Computed values

formula & functional & conduction band offset (film relative to the substrate) [eV] \\
\hline
Ag$_{5}$SbS$_{4}$(010)/cubic C(111) heterointerface & r2SCAN+rVV10 with HSE06 band edges & -2.47 \\
PtAs$_{2}$(110)/CuInSe$_{2}$(110) heterointerface & r2SCAN+rVV10 with HSE06 band edges & 0.153 \\
R-3m GeSb2Te4(0001) on Pnma BaCu2Se2(101) & r2SCAN+rVV10 with HSE06 band edges & -1.40 \\